First-principles data

cubic spinel CdIn2O4 by the Wannier-Mott model (on r2SCAN's masses and permittivity) -> Wannier-Mott exciton radius 12.9 Å, Wannier–Mott exciton Rydberg energy Ry* 0.127 eV
tetragonal SrCuSeF (P4/nmm) by the Wannier-Mott model (on r2SCAN's masses and permittivity) -> Wannier-Mott exciton radius 12.9 Å, Wannier–Mott exciton Rydberg energy Ry* 0.106 eV
cubic Li2CaC (Fm-3m) by the Wannier-Mott model (on r2SCAN's masses and permittivity) -> Wannier-Mott exciton radius 64.2 Å, Wannier–Mott exciton Rydberg energy Ry* 0.010 eV
tetragonal BaGa2Cl4 (P4/mmm) by the Wannier-Mott model (on r2SCAN's masses and permittivity) -> Wannier-Mott exciton radius 10.8 Å, Wannier–Mott exciton Rydberg energy Ry* 0.168 eV